According to r2SCAN with HSE06's shift, a-GeTeSe (atomic ratio Ge:Te:Se = 34:27:39) (remark: a learned potential made the glass) has a refractive index (1550 nm) of 3.142. According to r2SCAN with HSE06's shift, a-GeSeS (atomic ratio Ge:Se:S = 31:36:33) (remark: a learned potential made the glass; this method failed a lab check: Tauc gap, between like materials) has a calculated optical band gap Eg from the Tauc plot of 1.78 eV. According to r2SCAN with HSE06's shift, a-AsSbPSe (atomic ratio As:Sb:P:Se = 50:5:7:38) (remark: a learned potential made the glass) has a refractive index (1550 nm) of 3.360. According to r2SCAN, a-Al–Ba–O–N (26.1 at.% Al, 20.5 at.% Ba, 41.2 at.% O and 12.3 at.% N) (remark: a learned potential made the glass) has a static dielectric constant of 13.2. According to r2SCAN with HSE06's shift, a-GePSeS (atomic ratio Ge:P:Se:S = 36:7:51:6) (remark: a learned potential made the glass) has a refractive index (1550 nm) of 2.763. At the r2SCAN level, glassy Co₇₄B₁₉P₇ (at.%) (remark: a learned potential made the glass) shows a density of 8.093 g/cm³, an average coordination number of 12.0, an average nearest-neighbor bond length of 2.398 Å and a formation energy per atom (E_form) of -0.0276 eV per atom. At the r2SCAN level, amorphous La79Y21 oxynitride with 25% N (remark: a learned potential made the glass) shows a static dielectric constant of 25.9. According to r2SCAN+rVV10, a-Hf20.3Al6.2Zr6.2Ti1.7O65.6 (remark: a learned potential made the glass) has a density of 7.601 g/cm³, an elastic modulus of 155 GPa, an avg. CN of cations of 6.16, an average nearest-neighbor bond length of 2.065 Å and a formation energy per atom (E_form) of -3.61 eV per atom. According to r2SCAN+rVV10, a-GeTeSe (atomic ratio Ge:Te:Se = 30:15:55) (remark: a learned potential made the glass) has a density of 4.400 g/cm³, an elastic modulus of 15.0 GPa, an average coordination number of 2.61, an average nearest-neighbor bond length of 2.435 Å and a formation energy per atom (E_form) of -0.142 eV per atom. According to r2SCAN with HSE06's shift, amorphous Hf47Zr31Y22 oxide (remark: a learned potential made the glass) has a calculated optical band gap Eg from the Tauc plot of 5.28 eV and a refractive index (633 nm) of 2.110. According to r2SCAN+rVV10, a-Hf–La–O–N (21.7 at.% Hf, 17.1 at.% La, 45.3 at.% O and 15.9 at.% N) (remark: a learned potential made the glass) has a density of 7.904 g/cm³, an elastic modulus of 104 GPa, an avg. CN of cations of 6.07, an average nearest-neighbor bond length of 2.292 Å and a formation energy per atom (E_form) of -3.16 eV per atom. According to r2SCAN, FeNbB metallic glass (atomic ratio Fe:Nb:B = 74:11:15) (remark: a learned potential made the glass) has a density of 7.614 g/cm³, an average coordination number of 12.3, an average nearest-neighbor bond length of 2.551 Å and a formation energy per atom (E_form) of 0.0578 eV per atom. At the r2SCAN with HSE06's shift level, a-Hf18.3La10.9Ti6O64.9 (remark: a learned potential made the glass) shows a calculated optical band gap Eg from the Tauc plot of 4.57 eV and a refractive index (633 nm) of 2.116. At the r2SCAN with HSE06's shift level, a-Al28.1Hf7.7Y2.7O61.5 (remark: a learned potential made the glass) shows a calculated optical band gap Eg from the Tauc plot of 6.04 eV and a refractive index (633 nm) of 1.801. At the r2SCAN+rVV10 level, a-B25.4Mg9.3Si3.6P2O59.7 (remark: a learned potential made the glass) shows a density of 2.255 g/cm³, an elastic modulus of 48.5 GPa, an avg. CN of cations of 3.68, an average nearest-neighbor bond length of 1.622 Å and a formation energy per atom (E_form) of -2.65 eV per atom. At the r2SCAN level, amorphous Ge31As15S54 (remark: a learned potential made the glass) shows a static dielectric constant of 9.60. According to r2SCAN+rVV10, a-La–Al–Si–O–N (34.2 at.% La, 3.6 at.% Al, 2.4 at.% Si, 56.2 at.% O and 3.6 at.% N) (remark: a learned potential made the glass) has a density of 5.974 g/cm³, an elastic modulus of 82.0 GPa, an avg. CN of cations of 6.16, an average nearest-neighbor bond length of 2.402 Å and a formation energy per atom (E_form) of -3.47 eV per atom. According to r2SCAN, a-Hf31.4Al2.4O66.3 (remark: a learned potential made the glass) has a static dielectric constant of 19.3. At the a learned potential level, a-Mg–Si–Ta–O–N (21.2 at.% Mg, 15.5 at.% Si, 4.1 at.% Ta, 53.4 at.% O and 5.9 at.% N) shows a density of 3.531 g/cm³, a number of atoms per unit volume of 81.14 atoms/nm³ and a cation coordination number (average) of 4.617. According to r2SCAN, amorphous Sb27Sn8Se65 (remark: a learned potential made the glass) has a static dielectric constant of 22.8. According to r2SCAN, a-Al22.2Si14.8O63 (remark: a learned potential made the glass) has a static dielectric constant of 6.40. According to r2SCAN+rVV10, a-GeTeS (atomic ratio Ge:Te:S = 8:9:83) (remark: a learned potential made the glass) has a density of 2.636 g/cm³, an elastic modulus of 12.6 GPa, an average coordination number of 2.18, an average nearest-neighbor bond length of 2.188 Å and a formation energy per atom (E_form) of 0.0207 eV per atom. According to r2SCAN with HSE06's shift, amorphous Si56Ba34B10 oxynitride with 25% N (remark: a learned potential made the glass) has a calculated optical band gap Eg from the Tauc plot of 5.08 eV and a refractive index (633 nm) of 1.716. According to r2SCAN+rVV10, a-Al–Hf–O–N (19.2 at.% Al, 19.2 at.% Hf, 50.5 at.% O and 11.1 at.% N) (remark: a learned potential made the glass) has a density of 6.868 g/cm³, an elastic modulus of 159 GPa, an avg. CN of cations of 5.25, an average nearest-neighbor bond length of 1.992 Å and a formation energy per atom (E_form) of -3.08 eV per atom. According to r2SCAN with HSE06's shift, amorphous Hf81Sr10Y9 oxide (remark: a learned potential made the glass) has a calculated optical band gap Eg from the Tauc plot of 5.58 eV and a refractive index (633 nm) of 2.011. At the r2SCAN level, a-SiAsSeS (atomic ratio Si:As:Se:S = 6:28:45:21) (remark: a learned potential made the glass) shows a static dielectric constant of 9.05. According to r2SCAN with HSE06's shift, amorphous Sb49Te29Se22 (remark: a learned potential made the glass) has a refractive index (1550 nm) of 4.870. At the r2SCAN level, amorphous As31Ga29Se40 (remark: a learned potential made the glass) shows a static dielectric constant of 12.0. At the r2SCAN level, glassy Co₅₀Fe₂₈Ta₅B₁₇ (at.%) (remark: a learned potential made the glass) shows a density of 8.791 g/cm³, an average coordination number of 12.3, an average nearest-neighbor bond length of 2.474 Å and a formation energy per atom (E_form) of 0.00745 eV per atom. At the r2SCAN level, amorphous Sb27Ge17Te50Se6 (remark: a learned potential made the glass) shows a static dielectric constant of 31.3. At the r2SCAN level, a-Sn14.1Zn7.2W6.9Al6.2O65.5 (remark: a learned potential made the glass) shows a static dielectric constant of 13.0. According to r2SCAN with HSE06's shift, a-Al13.8Zr13.1La10.5O62.6 (remark: a learned potential made the glass) has a calculated optical band gap Eg from the Tauc plot of 5.47 eV and a refractive index (633 nm) of 1.991.